Calculated properties

## Zr<sub>2</sub>Pt<sub>2</sub>SeS<sub>7</sub>, atomically thin sheet
GFN1-xTB (tight binding) results
remark: doubtful: the cell and its end members may not have kept one structure
ΔE<sub>mix</sub> vs. isostructural 2D Pt<sub>4</sub>SeS<sub>7</sub> and 2D Zr<sub>4</sub>SeS<sub>7</sub>: -158.4 meV per atom